r2SCAN run on LaNiSn2 (Cmcm) finished: mean linear thermal expansion (100 K) = 9.1 ppm/K, mean linear thermal expansion (200 K) = 11.4 ppm/K, mean linear thermal expansion (300 K) = 11.9 ppm/K, mean linear thermal expansion (400 K) = 12.2 ppm/K, mean linear thermal expansion (500 K) = 12.3 ppm/K, mean linear thermal expansion (700 K) = 12.4 ppm/K
r2SCAN run on α-quartz germanium dioxide (P3121) finished: mean linear thermal expansion (1000 K) = 10.4 ppm/K, mean linear thermal expansion (1300 K) = 10.6 ppm/K
r2SCAN run on alpha-bismuth tantalate finished: mean linear thermal expansion (100 K) = 1.5 ppm/K, mean linear thermal expansion (200 K) = 2.6 ppm/K, mean linear thermal expansion (300 K) = 3.4 ppm/K, mean linear thermal expansion (400 K) = 3.8 ppm/K, mean linear thermal expansion (500 K) = 4.1 ppm/K, mean linear thermal expansion (700 K) = 4.3 ppm/K
r2SCAN run on monoclinic hafnium oxide finished: mean linear thermal expansion (100 K) = 2.2 ppm/K, mean linear thermal expansion (200 K) = 4.5 ppm/K, mean linear thermal expansion (300 K) = 5.7 ppm/K, mean linear thermal expansion (400 K) = 6.4 ppm/K, mean linear thermal expansion (500 K) = 6.7 ppm/K, mean linear thermal expansion (700 K) = 7.1 ppm/K; vs observed: linear thermal expansion coefficient = 5.85 10⁻⁶/K (monoclinic, 298 to 1273 K)
r2SCAN run on Mn2Ge (P63/mmc) finished: mean linear thermal expansion (100 K) = 12.2 ppm/K, mean linear thermal expansion (200 K) = 16.8 ppm/K, mean linear thermal expansion (300 K) = 18.0 ppm/K, mean linear thermal expansion (400 K) = 18.4 ppm/K, mean linear thermal expansion (500 K) = 18.6 ppm/K, mean linear thermal expansion (700 K) = 18.7 ppm/K
r2SCAN run on CdZn3S4 (P-43m) finished: mean linear thermal expansion (1000 K) = 7.9 ppm/K, mean linear thermal expansion (1300 K) = 8.0 ppm/K
r2SCAN run on HfMoSi (Pnma) finished: mean linear thermal expansion (1000 K) = 6.9 ppm/K, mean linear thermal expansion (1300 K) = 7.0 ppm/K
r2SCAN run on ZrTi2Ni9 (R-3m) finished: mean linear thermal expansion (100 K) = 5.5 ppm/K, mean linear thermal expansion (200 K) = 9.0 ppm/K, mean linear thermal expansion (300 K) = 10.0 ppm/K, mean linear thermal expansion (400 K) = 10.4 ppm/K, mean linear thermal expansion (500 K) = 10.6 ppm/K, mean linear thermal expansion (700 K) = 10.8 ppm/K